First-principles data

In2PBi (I-42d), (110) surface plane, 4.5 Å film by r²SCAN → EA 3.5 eV